Computed values

formula & system & functional & remark & result \\
\hline
the aqueous cleavage of the Si-H bond of Si(AsH2)(SiH3)(OH)-H (a cluster model of silicon with arsenic) by water & 3 further explicit waters, in pure water, an alternative to the lowest path found, associative path & ωB97M-V/SMD//B3LYP-D4 & this method missed its lab check & overall free-energy barrier ΔG‡ (25 °C, largest climb from the reactants or any earlier minimum) 110.4 kJ/mol \\
aqueous cleavage of the In-O bond of [In(OH)3-OSi(OH)3]⁻ (a cluster model of a silicate of In) by HF with H3O⁺ & microsolvated by 3 additional H2O, c(preassociated etchant) = 1 mol/L, entering ligand first adds to the metal center & LC-ωPBE-D3(BJ)/SMD//B3LYP-D4 & this method missed its lab check; the metal has fewer neighbors than in many solids, so may react far more easily than its film; the metal may hold too few waters; ωB97M-V's barriers on metals are below measured ones; forms with a further bridge, which can be much lower, were left out & overall free-energy barrier ΔG‡ (25 °C, largest climb from the reactants or any earlier minimum) 32.4 kJ/mol; decadic logarithm of the Eyring–Polanyi rate per bond in s⁻¹ at 25 °C with the pre-formed etchant complex at 1 mol dm⁻³ 7.1 \\
the aqueous cleavage of the Si-O bond of Si(OSiH3)2(NH2)-OSiH3 (a cluster model of silicon oxynitride) by acid hydrolysis with H3O⁺ & 3 further explicit waters, etchant at 1 mol/L, associative path & ωB97M-V/C-PCM//B3LYP-D4 & this method missed its lab check & overall free-energy barrier ΔG‡ (25 °C, largest climb from the reactants or any earlier minimum) 22.5 kJ/mol; common logarithm of the transition-state theory (TST) rate per bond per second in 1 molar etchant at 25 °C 8.9 \\
reaction of the silicon oxynitride model cluster Si(NH2)2(OH)-OSiH3 with aqueous HF2⁻ to break the Si–O bond & extra explicit waters: 3, etchant: 1 M, mechanism: associative, path: alternative to the lowest found & PBE0-D3(BJ)/SMD//B3LYP-D4 & this method missed its lab check & overall free-energy barrier ΔG‡ (25 °C, largest climb from the reactants or any earlier minimum) 78.3 kJ/mol \\
aqueous Si-O scission with F⁻ as the etching species (SiF3-OSiH3 cluster for SiO2) & extra explicit waters: 3, etchant: 1 M, mechanism: associative, path: alternative to the lowest found & r2SCAN-D4/SMD//B3LYP-D4 & this method missed its lab check; rough, as a constrained structure stands in for a saddle & overall free-energy barrier ΔG‡ (25 °C, largest climb from the reactants or any earlier minimum) 43.3 kJ/mol \\
Si-H bond cleavage in Si(GeH3)(OH)2-H (SiGe cluster model) by aqueous OH⁻ & extra explicit waters: 3, etchant: 1 M, mechanism: associative, path: alternative to the lowest found & LC-ωPBE-D3(BJ)/SMD//B3LYP-D4 & this method missed its lab check & overall free-energy barrier ΔG‡ (25 °C, largest climb from the reactants or any earlier minimum) 50.5 kJ/mol \\
HF-induced splitting of the Si–N bond in a water-solvated silicon nitride cluster (Si(NH2)3-NH2) & 3 extra explicit H2O, [etchant] = 1 M, associative pathway & ωB97M-V/SMD//B3LYP-D4 & this method missed its lab check; ωB97M-V's Si-N barriers are far below those from measured etch rates & overall free-energy barrier ΔG‡ (25 °C, largest climb from the reactants or any earlier minimum) 16.5 kJ/mol; common logarithm of the transition-state theory (TST) rate per bond per second in 1 molar etchant at 25 °C 9.9 \\
the aqueous cleavage of the Si-Si bond of Si(SiH3)(PH2)(OH)-SiH3 (a cluster model of silicon with phosphorus) by OH⁻ & 3 further explicit waters, etchant at 1 mol/L, associative path & PBE0-D3(BJ)/SMD//B3LYP-D4 & this method missed its lab check & overall free-energy barrier ΔG‡ (25 °C, largest climb from the reactants or any earlier minimum) 65.5 kJ/mol; common logarithm of the transition-state theory (TST) rate per bond per second in 1 molar etchant at 25 °C 1.3 \\
aqueous cleavage of the Si-N bond of Si(SiH3)(NH2)2-NHSiH3 (a cluster model of silicon-rich nitride) by HF with H3O⁺ & 3 additional explicit water molecules, 1 M preassociated etchant, associative pathway & ωB97M-V/C-PCM//B3LYP-D4 & this method missed its lab check; probably overstates the barrier, as another protonated group would leave first; ωB97M-V's Si-N barriers are far below those from measured etch rates & overall free-energy barrier ΔG‡ (25 °C, largest climb from the reactants or any earlier minimum) 45.2 kJ/mol; decadic logarithm of the Eyring–Polanyi rate per bond in s⁻¹ at 25 °C with the pre-formed etchant complex at 1 mol dm⁻³ 4.9 \\
HCl-induced splitting of Si(OSiH3)2F-OSiH3 (SiO2 model cluster) at its Si–O bond under aqueous conditions & microsolvated by 3 additional waters, 1 M etchant with its components preassociated, direct no-adduct channel other than the lowest identified & LC-ωPBE-D3(BJ)/SMD//B3LYP-D4 & this method missed its lab check & overall free-energy barrier ΔG‡ (25 °C, largest climb from the reactants or any earlier minimum) 90.1 kJ/mol \\
Si–O cleavage reaction Si(OSiH3)2(CH3)–OSiH3 + HF2⁻ + NH4⁺ in water (cluster model of low-κ OSG) & 3 additional explicit water molecules, 1 M preassociated etchant, associative pathway & ωB97M-V/SMD//B3LYP-D4 & this method missed its lab check & overall free-energy barrier ΔG‡ (25 °C, largest climb from the reactants or any earlier minimum) 64.2 kJ/mol; decadic logarithm of the Eyring–Polanyi rate per bond in s⁻¹ at 25 °C with the pre-formed etchant complex at 1 mol dm⁻³ 1.5 \\
H3PO4-induced splitting of Ga(OH)2(H2O)-PH2 (GaP model cluster) at its Ga–P bond under aqueous conditions & 3 additional explicit water molecules, 1 M etchant, pathway in which the metal first binds the incoming group & ωB97M-V/SMD//B3LYP-D4 & this method missed its lab check; the metal has fewer neighbors than in many solids, so may react far more easily than its film; the metal may hold too few waters; ωB97M-V's barriers on metals are below measured ones & overall free-energy barrier ΔG‡ (25 °C, largest climb from the reactants or any earlier minimum) 74.9 kJ/mol; common logarithm of the transition-state theory (TST) rate per bond per second in 1 molar etchant at 25 °C -0.3 \\
aqueous cleavage of the Si-Si bond of SiH3-SiH3 (a cluster model of silicon) by HF with H3O⁺ & 3 extra explicit H2O, [preassociated etchant] = 1 M, direct route, no adduct & ωB97M-V/SMD//B3LYP-D4 & this method missed its lab check & overall free-energy barrier ΔG‡ (25 °C, largest climb from the reactants or any earlier minimum) 134.5 kJ/mol; decadic logarithm of the Eyring–Polanyi rate per bond in s⁻¹ at 25 °C with the pre-formed etchant complex at 1 mol dm⁻³ -10.8 \\
OH⁻-induced splitting of Si(OH)3-OSi(OH)3 (SiO2 model cluster) at its Si–O bond under aqueous conditions & extra explicit waters: 6, etchant: 1 M, mechanism: associative, path: alternative to the lowest found & ωB97M-V/C-PCM//B3LYP-D4 & this method missed its lab check & overall free-energy barrier ΔG‡ (25 °C, largest climb from the reactants or any earlier minimum) 69.2 kJ/mol \\
SiH-Si + OH⁻ reaction in water (Si–Si cleavage, (111)-like corner of the H-capped Si10 cage) & 3 more waters included explicitly, 1 mol dm⁻³ etchant, proceeds directly with no adduct & r2SCAN-D4/SMD//B3LYP-D4 & this method missed its lab check & overall free-energy barrier ΔG‡ (25 °C, largest climb from the reactants or any earlier minimum) 63.3 kJ/mol; common logarithm of the transition-state theory (TST) rate per bond per second in 1 molar etchant at 25 °C 1.7 \\
the aqueous cleavage of the Ta-O bond of TaO(OH)2-OTaO(OH)2 (a cluster model of Ta2O5) by HF & 3 further explicit waters, etchant at 1 mol/L, a path on which the metal first binds the new group & LC-ωPBE-D3(BJ)/SMD//B3LYP-D4 & this method missed its lab check; the metal has fewer neighbors than in many solids, so may react far more easily than its film; the metal may hold too few waters; ωB97M-V's barriers on metals are below measured ones; forms with a further bridge, which can be much lower, were left out & overall free-energy barrier ΔG‡ (25 °C, largest climb from the reactants or any earlier minimum) 98.1 kJ/mol; common logarithm of the transition-state theory (TST) rate per bond per second in 1 molar etchant at 25 °C -4.4 \\